| formula | system | functional | remark | result |
|---|---|---|---|---|
| unsupported 8-cation-layer (101) slab cleaved from ferroelectric o-HfO$_{2}$ (Pca21) | c as the polar axis, O exchanged for F on the negative surface and F⁻ adsorbed on the positive surface, 1 of each per 1×2 cell of area 73 Å² | r2SCAN+rVV10 | not checked against measurements | E$_{rel}$ of the parent crystal (reference: bulk monoclinic P21/c) 44.8 meV per cation; E$_{vac}$ at the face with positive polarisation charge referenced to E$_{vac}$ at the face with negative polarisation charge -1.48 eV; ionization potential change ΔI compared with the bare slab (bulk valence band top to vacuum level, both faces averaged) 0.39 eV |
| unsupported 8-cation-layer ZrO$_{2}$ (112) slab cleaved from the tetragonal P42/nmc phase | indices for (a, b, c) = (3.6, 3.6, 5.2) Å, 2 H$_{2}$O(ads) per 37 Å² on each side | LDA on r2SCAN+rVV10 geometries | not checked against measurements | E$_{rel}$ of the parent crystal (reference: bulk monoclinic P21/c) 54.7 meV per cation |
| a free-standing (112) film of 8 cation layers cut from tetragonal (P42/nmc) Hf0.5Zr0.5O2 | indexed on a 3.6 × 3.6 × 5.2 Å cell, Hf and Zr in alternate planes, with 1 × (O replaced by 2 F) on each face per 37 Å² cell | PBEsol on r2SCAN+rVV10 geometries | not checked against measurements | E$_{rel}$ of the parent crystal (reference: bulk monoclinic P21/c) 106.6 meV per cation |